Computed values

Crystal	Space group	Case	Theory	Result
Al3PAs2	P3m1	+2% biaxial strain in the (10-10) plane	PET-OMat-S+D3(BJ) (machine-learned potential)	strain energy per atom 8.179 meV atom⁻¹; mean in-plane stress σ$_∥$ (positive = tensile) 2.952 GPa
tetragonal GaAl$_2$BN$_4$	I$\bar{4}$2m, tetragonal	+1.6% equibiaxial strain in (100)	PET-MAD-S 1.6+D3(BJ) (machine-learned potential)	strain energy per atom 5.520 meV atom⁻¹; mean in-plane stress σ$_∥$ (positive = tensile) 5.730 GPa
zinc-blende AlAs	F$\bar{4}$3m, cubic	ε_[110] = +1.5%, uniaxial	LDA	strain energy per atom 1.670 meV atom⁻¹; tension-positive uniaxial stress 1.591 GPa
CuAu-I Ga$_{0.5}$Al$_{0.5}$As	-	-1.2% equibiaxial strain in (110)	GFN1-xTB (tight binding)	strain energy per atom 1.756 meV atom⁻¹; mean in-plane stress σ$_∥$ (positive = tensile) -1.043 GPa
wurtzite ZnS	P63mc	+1% biaxial strain in the (0001) plane	Stillinger-Weber (force field)	strain energy per atom 1.129 meV atom⁻¹; mean in-plane stress σ$_∥$ (positive = tensile) 0.910 GPa
rhombohedral ZnGeN$_2$	R$\bar{3}$m, rhombohedral	-3.6% equibiaxial strain in (0001)	PBE	strain energy per atom 41.72 meV atom⁻¹; mean in-plane stress σ$_∥$ (positive = tensile) -20.07 GPa
ScInN2	R-3m	-2.4% biaxial strain in the (10-10) plane	MACE-MPA-0 (machine-learned potential)	strain energy per atom 15.10 meV atom⁻¹; mean in-plane stress σ$_∥$ (positive = tensile) -8.785 GPa
anatase TiO2	I41/amd	+4.5% biaxial strain in the (110) plane, other dimensions held	PBEsol	strain energy per atom 51.69 meV atom⁻¹; mean in-plane stress σ$_∥$ (positive = tensile) 15.34 GPa
cubic ZnO	F$\bar{4}$3m, cubic	-0.75% equibiaxial strain in (001)	Tersoff (force field)	strain energy per atom 0.762 meV atom⁻¹; mean in-plane stress σ$_∥$ (positive = tensile) -1.439 GPa
beta-Mg$_2$Si	-	ε_[001] = -3%, uniaxial	WC	strain energy per atom 7.167 meV atom⁻¹; tension-positive uniaxial stress -3.543 GPa
3C-SiC	F-43m	+2% uniaxial strain along [001]	PET-OMAD-S (machine-learned potential)	strain energy per atom 3.965 meV atom⁻¹; tension-positive uniaxial stress 6.212 GPa
NaNO2	Imm2	-0.5% biaxial strain in the (010) plane	LDA	strain energy per atom 0.126 meV atom⁻¹; mean in-plane stress σ$_∥$ (positive = tensile) -0.343 GPa